Simulation summary

compound & system & theory & remark & vertical level above valence band of monolayer WS2 (charge 0 to -1) [eV] & structural relaxation energy after vertical charging, q = 0 to q = -1 [eV] & vertical level above valence band of monolayer WS2 (charge -1 to 0) [eV] & structural relaxation energy after vertical charging, q = -1 to q = 0 [eV] & ΔQ (0/-1) [amu^½ Å] \\
\hline
an S vacancy near the interface of amorphous HfO2 on monolayer WS2 & 1.5 Å into the monolayer WS2 from interface 1, at a site bonded to 3 W & HSE06+D3(BJ) & one site in one model; this method missed its lab check & 1.77 & 0.24 & 1.30 & 0.23 & 2.4 \\